DFT results

According to r²SCAN + one-dimensional multiphonon theory with HSE06 coupling, C on Si's site next to interstitial F in 4H-SiC (P63mc) (on the hexagonal site of Si, net spin 1 μB at charge 0 and 0 μB at charge -1, in a metastable form at charge -1) (remark: one charge is never the lowest (negative U); the pair isn't bound at some charges; from an extrapolated curve; other routes probably dominate; such values missed their lab check badly, and real capture can be far faster) has a direct multiphonon hole capture cross-section at 300 K, charge state -1 of 3.1e-19 cm².

According to HSE06 + one-dimensional multiphonon theory, gold at a substitutional site next to nitrogen at a substitutional site in Si (net spin 2 μB at charge 0 and 1 μB at charge -1) (remark: the spin is unsure; from an extrapolated curve; such values missed their lab check badly, and real capture can be far faster) has a direct non-radiative multiphonon capture cross-section for electrons at 300 K, defect initially in charge state 0 of 1.7e-18 cm², a direct non-radiative multiphonon capture cross-section for electrons at 150 K, defect initially in charge state 0 of 1.7e-19 cm², a direct non-radiative multiphonon capture cross-section for electrons at 450 K, defect initially in charge state 0 of 4.6e-18 cm², an electron capture coefficient C$_{n}$ at 300 K by direct multiphonon capture, initial charge state 0 of 3.6e-11 cm³/s and an apparent activation energy for thermally activated electron capture, from σ$_{n}$(T) near 300 K, capture at charge 0 of 0.07 eV.

According to DD-r²SCAN + one-dimensional multiphonon theory with HSE06 coupling, Ca on Ga's site next to P on N's site in wurtzite GaN (P63mc) (net spin 0 μB at charge +3 and 1 μB at charge +2, in a metastable form at charge +3) (remark: it has rearranged away from the named sites; one charge is never the lowest (negative U); the same atoms are lower as another defect; the repulsion is overstated; such values missed their lab check badly, and real capture can be far faster) has a direct multiphonon hole capture cross-section at 300 K, charge state +2 of 1.7e-19 cm².